At the PBEsol level, orthorhombic TiIrPtAu (Pmmm, no. 47) shows a ΔHf of -0.57 eV/atom.
According to PBEsol, LaScO3 (R-3) (remark: without LO-TO splitting) has a highest phonon wavenumber at q = 0 (without LO–TO splitting) of 586 1/cm.
According to vdW-DF3-opt1, orthorhombic Ta2Pd (Fmmm, no. 69) has a lowest optical phonon frequency at Γ (imaginary shown as negative) of 85.11 1/cm.
At the r2SCAN+D3(BJ) level, trigonal HfPbSe3Te (P3m1, no. 156) ((0001) plane strained biaxially by +2.4%) shows a (0001) out-of-plane strain of -2.048 %.
At the revTPSS level, orthorhombic TiNb2Sb (Ama2, no. 40) shows an electronic density of states near the Fermi level (within about 0.2 eV) of 1.162 states/eV per atom.
According to PBEsol, orthorhombic Ba4SbCl5 (Immm, no. 71) has an atomic volume of 36.5 Å³ per atom.
At the HSE06+D3(BJ) level, CdI2-type silicon disulfide (+1% axial strain in the [11-20] direction) shows a theoretical band gap of 2.14 eV.
At the r2SCAN+D3(BJ) level, monoclinic Ca4O4Br3Cl (Cm, no. 8) shows an avg. distance from Cl to its 3 NNs of 2.723 Å and an avg. distance from Br to its 3 NNs of 2.860 Å.